First-principles data

YMn₃(BO₃)₄ (space group R3, no. 146) by r²SCAN+U shifted to the HSE06 gap => refractive index at 589 nm (across c) 2.14, refractive index at 589 nm (along c) 2.07